First-principles data

Task: estimate the ωB97M-V/SMD//B3LYP-D4 result for the aqueous reaction Si(NHSiH<sub>3</sub>)(NH<sub>2</sub>)<sub>2</sub>-NHSiH<sub>3</sub> + OH⁻ (Si–N scission, SiN_x cluster model) (with 3 extra explicit water molecules and 1 M etchant, via an associative route) (remark: this method missed its lab check; ωB97M-V's Si-N barriers are far below those from measured etch rates).
Answer: maximum Gibbs energy rise from the reactants or any minimum to a later transition state at 25 °C 58.8 kJ/mol, log10 of the reaction rate per bond in 1/s from the Eyring equation at 25 °C with 1 M etchant 2.5 and log10 of the dilute-limit bimolecular TST rate constant per bond in M⁻¹ s⁻¹ at 25 °C 2.5

Task: estimate the ωB97M-V//ωB97X-D3(BJ) result for the gas-phase dissociative ionization e⁻ + GeHMeCl → GeHCl + CH3⁺ + 2 e⁻ (remark: not checked against measurements).
Answer: 0 K thermochemical limit for the reaction 11.45 eV

Task: estimate the rev-vdW-DF2//r2SCAN+rVV10 result for the reaction Mo(CO)6 → Mo(CO)5* + CO* at a full inhibitor layer of ethanethiol (bound by EtSH → C2H5S* + ½ H2; 5.9 per nm²), less one molecule per cell, on clean molybdenum (110) surface (1.54 nm² periodic slab model) (remark: not checked against measurements; from a constrained structure, not a true saddle; the inhibitors move aside, over an unknown barrier; the top may be a constrained point on the way into the layer).
Answer: transition-state energy referenced to the reactants at infinite separation 1.30 eV and change in transition-state energy due to the inhibitor (inhibited − uninhibited, most favorable site on each) 5.92 eV

Q: What does LDA give for rutile TiO2 with 2 Y for Ti and 1 O vacancy in 8 formula units (lowest arrangement found, (110) film clamped to the lattice of MoO2, space group C2, the ideal rutile cell's axes a ≤ b) (remark: the same calculation in r2SCAN+rVV10 missed its lab check; the rutile cell is partly reconstructed; functionals give different space groups; for one orientation of the dopants; r2SCAN+rVV10 missed a lab check of how strain shifts anatase's soft mode; undoped rutile TiO2 comes out much too soft)?
A: The polar soft-mode frequency ω<sub>SM</sub> along a is 115 cm⁻¹, the ω<sub>soft</sub> (E ∥ b) is 115 cm⁻¹, the wavenumber of the soft transverse optical phonon polarised along c is 276 cm⁻¹, the soft-mode share of the a-axis lattice permittivity is 0.28, the Δε<sub>soft</sub>/ε<sub>ion</sub> along b is 0.28 and the soft-mode fraction of the ionic dielectric constant along c is 0.10.

Q: What does HSE06+rVV10 on r2SCAN+rVV10 geometries give for one iridium atom on an unsupported 1T-phase SnS<sub>2</sub> monolayer with one sulfur vacancy on the upper side (remark: not checked against measurements; from below, a trap on the path costs more to leave)?
A: The activation energy for passing through the sheet from above, starting from the landing site is 1.75 eV and the energy barrier for penetration through the sheet from below, measured from the landing site is 1.98 eV.

Task: estimate the r2SCAN-D4/SMD//B3LYP-D4 result for the ethylenediamine-assisted Si–O hydrolysis step in the aqueous etching of SiO<sub>2</sub> (modeled by the SiF<sub>3</sub>-OSi(OH)<sub>3</sub> cluster) (with 3 extra explicit water molecules and 1 M etchant, via an associative route) (remark: this method missed its lab check; the change with temperature is unreliable).
Answer: log10 of the reaction rate per bond in 1/s from the Eyring equation at 80 °C with 1 M etchant 6.5

Task: estimate the GGA-PBEsol result for perovskite SrTiO3 with 1 In for Ti and 1 interstitial H in 4 formula units (lowest arrangement found, stress-free, space group P1, pseudocubic axes a ≤ b ≤ c) (remark: not checked against measurements; the cell is polar, so this may be a frozen ferroelectric's response; omits the quantum motion that keeps real SrTiO3 non-polar; includes local shifts around the defects).
Answer: ionic polarization calculated from formal charges 14.1 μC cm⁻²

Q: What does r2SCAN-D4//ωB97X-D3(BJ) give for gaseous ZrCl2(NMe2) (name: dichloro(dimethylamido)zirconium) (remark: not checked against measurements)?
A: The ionization energy without geometry relaxation is 6.87 eV, the IE_ad is 6.77 eV, the vertical EA is 0.54 eV, the adiabatic electron affinity E<sub>ea</sub> is 0.62 eV and the anion VDE is 0.65 eV.

Task: estimate the LAK on r2SCAN geometries result for an O atom (bonded to 1 In and 3 Zn; 3.20 Å from the defect) at interstitial H (charge +1; as a hydroxyl; nearest metals Zn at 2.5 Å, In at 2.6 Å, Ga at 2.7 Å, In at 2.8 Å and Zn at 2.9 Å) in amorphous mixed oxide of indium, gallium and zinc in the atomic proportions 1:1:4 (remark: such values missed their lab check; a learned potential made the glass).
Answer: ¹⁷O quadrupole coupling C_Q (eQV_zz/h) 2.59 MHz

Q: What does PBE0-D3(BJ)/SMD//B3LYP-D4 with no outer waters give for the reaction of [Hf(OH)<sub>4</sub>(H<sub>2</sub>O)<sub>2</sub>] with C<sub>2</sub>H<sub>6</sub>O<sub>2</sub> in water to give [Hf(C<sub>2</sub>H<sub>5</sub>O<sub>2</sub>)(OH)<sub>3</sub>(H<sub>2</sub>O)] and 2 H<sub>2</sub>O (ligand, in any protonation state: ethylene glycol) (remark: not checked against measurements, and ωB97M-V/SMD's mean absolute error on binding constants is 8.1 log units)?
A: The decimal logarithm of the equilibrium constant K at 25 °C is 1.4.

Q: What does PBEsol ΔSCF on HSE06 geometries give for a Zr atom (bonded to 7 O at 2.04 to 2.36 Å; 0.3 Å into the amorphous Hf0.5Zr0.5O2 from the interface) in a stack of a-Hf<sub>0.5</sub>Zr<sub>0.5</sub>O<sub>2</sub>-coated a-SiO<sub>2</sub> (remark: atoms' shifts narrowly missed their lab check; one small model of the interface)?
A: The Zr 3d binding energy shift relative to the average inside the amorphous Hf<sub>0.5</sub>Zr<sub>0.5</sub>O<sub>2</sub> is 0.77 eV, the initial-state ΔBE(Zr 3d) vs. mean line in the a-Hf<sub>0.5</sub>Zr<sub>0.5</sub>O<sub>2</sub> interior is 0.63 eV and the final-state contribution to the Zr 3d core-level shift relative to the mean line inside the amorphous Hf<sub>0.5</sub>Zr<sub>0.5</sub>O<sub>2</sub> is 0.14 eV.

Q: What does r²SCAN give for one extra H2O molecule (intact or dissociated into two OH groups) in amorphous In-Ga-Zn-O (In:Ga:Zn = 2:1:1) (at a site beside a void where it rests at charge 0 as two hydroxyls, with O bonded to Zn at 2.06 Å, In at 2.11 Å, and O bonded to Ga at 1.85 Å, Zn at 2.04 Å, Fermi level at the conduction band minimum, against water vapour) (remark: a learned potential made the glass; not checked against measurements, and a related check on crystals missed; without dispersion; one site in one model)?
A: The formation energy in charge state 0 is -1.35 eV.

Task: estimate the r2SCAN + T-matrix and Boltzmann transport result for Sn on Mg's site in MgO (Fm-3m) (charge +2, no free-carrier scattering, 1e20 defects/cm³) (remark: this method missed its lab check on dopants that give free carriers).
Answer: mean inverse phonon lifetime at 2 THz from the defect mass difference alone 2.2 ns⁻¹, mean inverse phonon lifetime at 3 THz from the defect mass difference alone 28 ns⁻¹, mean inverse phonon lifetime at 4 THz from the defect mass difference alone 370 ns⁻¹, mean inverse phonon lifetime at 6 THz from the defect mass difference alone 70 ns⁻¹, mean inverse phonon lifetime at 8 THz from the defect mass difference alone 29 ns⁻¹ and mean inverse phonon lifetime at 12 THz from the defect mass difference alone 21 ns⁻¹

Q: What does transition-state theory with Eckart tunneling on ωB97M-V//ωB97X-D3(BJ) give for the gas-phase addition reaction of OsO<sub>4</sub> with H<sub>2</sub>O giving OsO<sub>3</sub>(OH)<sub>2</sub> (remark: not checked against measurements; may be far slower at low pressure)?
A: The log10 of the reaction efficiency k/k<sub>coll</sub> at 100 °C in the high-pressure limit is -19.5, the log10 of the reaction efficiency k/k<sub>coll</sub> at 200 °C in the high-pressure limit is -16.2, the log10 of the reaction efficiency k/k<sub>coll</sub> at 300 °C in the high-pressure limit is -14.0 and the log10 of the reaction efficiency k/k<sub>coll</sub> at 400 °C in the high-pressure limit is -12.4.

Task: estimate the r2SCAN+rVV10 on rescaled rev-vdW-DF2 geometries result for one Sb atom filling a single Al vacancy 4.4 Å beneath the Al/Ir-terminated (110) facet of IrAl (remark: the same calculation in rev-vdW-DF2 missed its lab check on pure metals).
Answer: energy change on replacing one aluminum atom with antimony drawn from gaseous SbH<sub>3</sub> less 3/2 H<sub>2</sub>, the removed atom going to solid aluminum 2.65 eV

Task: estimate the ωB97X-D3(BJ) result for gaseous WMe5⁺ (singlet, cation of: pentamethyltungsten).
Answer: ZPE 4.893 eV

Task: estimate the ωB97M-V//ωB97X-D3(BJ) result for the gas-phase dissociation ScI2⁻ → ScI + I⁻ (remark: not checked against measurements; spin-contaminated; a ground state's spin is unsure).
Answer: dissociation energy (T = 0 K) 2.44 eV

Task: estimate the r2SCAN+rVV10 result for a substrate-free film of 2 cation layers cut parallel to (10-10) from a wurtzite-type AlN crystal (P63mc) (clean surface) (remark: not checked against measurements; it may have no barrier to the lower form; only metastable; the k-mesh can miss a band edge).
Answer: VBM depth below the mean vacuum level of the two faces 5.92 eV, E<sub>ea</sub> averaged over the two sides 2.87 eV and computed band gap (counting any surface states) 3.05 eV

Q: What does LAK on r2SCAN geometries give for an O atom (bonded to 2 In and 2 Zn at 1.92 to 2.16 Å) in InGaZnO<sub>4</sub> (amorphous, low density, 5.24 g/cm³) (no defects, quench #2) (remark: such values missed their lab check; a learned potential made the glass)?
A: The ¹⁷O quadrupole coupling C_Q (eQV_zz/h) is 1.96 MHz.

Q: What does r²SCAN give for a Ga atom (neighbours O at 1.80, 1.82 and 1.87 Å; H at 1.69 Å; nearest metal Zn at 3.08 Å; 1.69 Å from the defect) at an O vacancy holding two H (charge +2; as one H on metal and a hydroxyl; the missing O was bonded to 2 Ga and 1 Zn; nearest metals Ga at 1.8 Å, Ga at 1.9 Å, Zn at 2.3 Å, Zn at 2.7 Å and Zn at 3.6 Å) in a-GaZnO (Ga:Zn = 1:2) (remark: such values missed their lab check; a learned potential made the glass)?
A: The nuclear quadrupole coupling constant C_Q of ⁷¹Ga is 19.5 MHz and the η<sub>Q</sub> is 0.62.

Q: What does rev-vdW-DF2 give for SiH<sub>2</sub>Br* → SiHBr* + H* on the Si-terminated tetragonal WSi<sub>2</sub>(112) surface (remark: not checked against measurements; the surface itself rearranges)?
A: The ΔE<sub>rxn</sub> (species adsorbed separately) is -0.42 eV.

Q: What does r2SCAN+rVV10 + transition-state theory with a kT/h prefactor give for an O₂Si≡Si• centre near the SiO<sub>2</sub>/Si(110) interface (1.4 Å into the amorphous SiO2 from interface 1, total charge 0, reaction: Si-H + H2O → Si-OH + H2) (remark: one path at one site in one model; not checked against measurements)?
A: The lg(k<sub>f</sub>/s⁻¹), ZPE-corrected, at 125 °C is -5.9 and the lg(k<sub>f</sub>/s⁻¹), ZPE-corrected, at 400 °C is 2.0.

Q: What does HSE06 on r2SCAN geometries give for an O atom (bonded to 1 In and 3 Zn; 2.89 Å from the defect) (the higher in coupling of 2 such) at an O vacancy holding one H (charge +1; as H on metal; the missing O was bonded to 1 In and 4 Zn; nearest metals Zn at 1.8 Å, Zn at 2.2 Å, In at 2.2 Å, Zn at 2.6 Å and Zn at 2.7 Å) in a-InZnO (In:Zn = 1:5) (remark: such values missed their lab check; a learned potential made the glass)?
A: The ¹⁷O quadrupole coupling C_Q (eQV_zz/h) is 1.96 MHz.

Q: What does HSE give for a Ga–vacancy defect pair (Ga<sub>Si</sub>–V<sub>Si</sub>) in zincblende Si<sub>0.5</sub>Ge<sub>0.5</sub> (atomically ordered alloy, net magnetization 1 μB/cell (q = -2), 0 μB/cell (q = -3)) (remark: the same atoms are lower as another defect; the pair isn't bound at some charges; such energies were too low in their lab check)?
A: The vertical optical ionization energy, electron to the conduction band, initial charge state -3 is 0.21 eV and the vertical photoluminescence energy for hole capture at charge -3 is 0.89 eV.

Q: What does r²SCAN give for near-interfacial V_O in an amorphous HfO<sub>2</sub>/InGa<sub>3</sub>Zn<sub>2</sub>O<sub>8</sub> bilayer, both layers amorphous (at a depth of 1.7 Å in amorphous InGa<sub>3</sub>Zn<sub>2</sub>O<sub>8</sub> from interface 2, with 2 Ga, 1 In and 1 Zn nearest neighbors) (remark: one site in one model; shallow levels aren't counted; a nearby site is lower; a lower state of another sort isn't counted; a lower structure may be missing)?
A: The stable charge state across the a-InGa<sub>3</sub>Zn<sub>2</sub>O<sub>8</sub> band gap is 2 e.

Task: estimate the harmonic transition-state theory on rev-vdW-DF2 result for the reaction CH3C(CH2)OH* → CH2C(CH2)OH* + H* on Cu(111) (remark: this method missed its lab check on barriers).
Answer: log10 of the forward rate coefficient in s⁻¹ at 200 °C 1.6, log10 of the forward rate coefficient in s⁻¹ at 300 °C 3.5, log10 of the forward rate coefficient in s⁻¹ at 400 °C 4.8, log₁₀(k_−1/s⁻¹), reverse step, per site with θ = 1 for each reacting adsorbate, T = 300 °C 7.2 and reactive sticking coefficient at 300 °C (log10) -7.8

Q: What does HSE give for interstitial H in amorphous In-Zn oxide (In:Zn = 1:3) (mean over 3 sites with 1 In + 1 Zn around the site, Fermi level at the conduction band minimum, against ½H2) (remark: a learned potential made the glass; not checked against measurements; some of its traps are shallow in r2SCAN, and may ionise in a larger cell)?
A: The formation energy E<sub>f</sub> of the -1 charge state (-1 state restricted to the hydride) is 1.34 eV.

Task: estimate the PBE0-D3(BJ)/SMD//B3LYP-D4 result for the aqueous oxidation of the Si-H bond of Si(OSiH3)3-H (a cluster model of silicon's native oxide) by peracetic acid (3 further explicit waters, etchant at 1 mol/L, multistep oxidation) (remark: this method missed its lab check; the change with temperature is unreliable).
Answer: log10 of the reaction rate per bond in 1/s from the Eyring equation at 80 °C with 1 M etchant -3.2

Q: What does r2SCAN+rVV10 give for initially clean anatase TiO<sub>2</sub>(101) after adsorption of 1.7 HF/nm² (in-plane supercell area: 1.16 nm2) (remark: from a provisional projection)?
A: The mean ICOHP per H-O bond, added H with 1 O neighbors is -9.33 eV and the mean H-O bond order (ICOBI) for added H bonded to 1 O is 0.78.

Q: What does HSE06 ΔSCF on r2SCAN+rVV10 geometries give for a Hf atom (in Cl3H2HfO3Si; bonded to 3 O, and to 2 O of the surface) of the adsorbed product of the step Hf-O-H* + SiCl4 → Hf-O-SiCl3* + HCl (earlier: HfCl4 binds at O-H and loses Cl as HCl, then H2O replaces the grafted group's Cl with OH, releasing HCl (three times)) on hydroxylated α-cristobalite SiO<sub>2</sub>(101) (single silanols, 4.9 OH/nm²) (surface coverage 0.61 nm⁻²) (remark: its lab check passed, but had no case like this; its calibration, in a metal, may not carry over; the product may have lower forms; less sure for a transition metal in a compound)?
A: The Hf 4f7/2 core ionization energy (relative to the vacuum level of the surface with no adsorbate, calibrated using one experimental peak) is 23.00 eV.

Q: What does DD-RSH-CAM give for interstitial Ar in α-NbO2 (I41/a) (remark: this charge state isn't settled)?
A: The minimum Ar–O interatomic distance in charge state +2 is 2.34 angstrom and the minimum Ar–O interatomic distance in charge state -2 is 2.36 angstrom.

Task: estimate the r2SCAN+rVV10 with HSE06 band edges result for a Cr-for-W substitution (Cr<sub>W</sub>) in 2H-tungsten disulfide (remark: less sure for a partly filled d or f shell; this method missed its lab check).
Answer: (0/-1) thermodynamic transition level above the valence band edge 1.15 eV and (0/-1) thermodynamic transition level below the conduction band edge 0.43 eV